Compound; Case; Theory; Isotropic part of the ¹⁷O hyperfine tensor [MHz]; ¹⁷O anisotropic hfi parameter (A∥ − a)/2 [MHz]; Electric quadrupole interaction constant eQV_zz/h of O-17 [MHz]; ∫(ρ↑ − ρ↓) dV over the atom's Voronoi cell [electrons]
hexagonal GeO₂; (Y_Ge–N_O) defect complex, charge 0, spin 1, about C1 symmetry, nucleus: O with 1 Ge at 1.70 Å and 1 Y at 2.08 Å, 2.91 Å from the atom with the most spin; PBEsol on HSE06 geometries; -4.33; -3.34; -5.67; 0.041